Within HSE06 hybrid DFT, CaBa3SbTe2Cl in No. 71 is found to have a theoretical density of 4.517 g/cc, a mean nearest-neighbor separation of 3.306 Å, a unit-cell parameter a of 6.766 Å, a b of 6.956 Å, a c-axis length of 13.51 Å and a mean Ba–neighbor distance (6 nearest neighbors) of 3.434 Å.